Computed values

Crystal	Space group	Functional	Result
PbSnZnSe3	P21/m, No. 11	hybrid DFT (HSE06)	calculated smallest valence-to-conduction band gap at the same k-point 1.472 eV
Ni8Sn3	C2/m, No. 12	SevenNet-0 (machine-learned potential)	incompressibility 158 GPa